Calculated properties

compound & space group & case & theory & ionization potential (IP) [eV] \\
\hline
orthorhombic CuSnIrS$_4$ & Imma & (103)-oriented surface, top layer 2 S, then Cu, SnIr$_2$ and 2 S, from the bulk band edges & r2SCAN & 5.2 \\
BiMnO(AsO4) & P-1 & (010) surface, ending in half a plane of O over half a plane of Bi, half a plane of Bi, half a plane of O and O, from the bulk band edges & r²SCAN+U & 4.7 \\
monoclinic La$_{11}$Y$_5$O$_{24}$ & C2 & (110)-oriented surface, top layer LaO$_2$, then Y$_2$O$_2$, LaO$_2$ and LaO$_3$, from the bulk band edges & r2SCAN & 4.8 \\
trigonal SrRhTeO$_6$ & P312 & (10$\bar{1}$0)-oriented surface, top layer half a plane of SrO$_2$, then Rh, from the bulk band edges & r2SCAN & 4.7 \\
hexagonal Na$_6$MnTe$_4$ & P6$_3$mc & (11$\bar{2}$0)-oriented surface, top layer Na (out of NaTe), then Te (out of NaTe) and Na, from the bulk band edges & HSE06 & 4.1 \\
Cu3Ti2Ta2O12 & C2/m & (001) surface, ending in 2 O over O, from the bulk band edges & HSE06 & 8.2 \\
monoclinic Ba$_3$P$_3$N$_7$ & P2/c & (100)-oriented surface, top layer half a plane of Ba, then N, from the bulk band edges & HSE06 & 3.2 \\
Ag2CdSiSeS3 & Cm & (110) surface, ending in half a plane of Cd over S, from the bulk band edges & r2SCAN & 5.7 \\